r2SCAN meta-GGA gives Mg3TiRh4 [No. 166] a titanium electric field gradient (V_zz) of -0.26 ×10²¹ V/m², a titanium electric field gradient (EFG) asymmetry parameter of 0.00, an absolute value of eQV_zz/h at the titanium nucleus of 1.58 MHz and a highest-frequency Ti NQR line of 0.339 MHz. r2SCAN meta-GGA gives V4MoAl [No. 123] a σ_abs/V for a small spherical nanoparticle in water at λ = 400–700 nm of 11 μm²/μm³ and a σ_abs/V for a small spherical nanoparticle in water at λ = 700–1350 nm of 3.2 μm²/μm³. r2SCAN meta-GGA predicts that CrCm6Ge2S14 [No. 1] has a M_tot of 0.00 μB per formula unit. r2SCAN meta-GGA gives ZrPdAgAl [No. 216] an E_f of -0.51 eV per atom. r2SCAN+rVV10 predicts that H2BOF3 [P21/c] has a bulk modulus of 17 GPa. r2SCAN meta-GGA gives Ga4CO4 [No. 36] a G of 59.4 GPa, a Young's modulus of 153 GPa, a Poisson's ratio of 0.29, a crystallographic density D_x of 4.82 g/cc, a bulk modulus (K) of 118 GPa and a universal anisotropy index (5G_V/G_R + K_V/K_R − 6) of 0.41. r2SCAN meta-GGA gives PaNF [R-3m] an atomic volume of 14.5 Å^3/atom. HSE06 hybrid DFT gives Mg3PN [No. 167] a calculated band gap of 2.39 eV.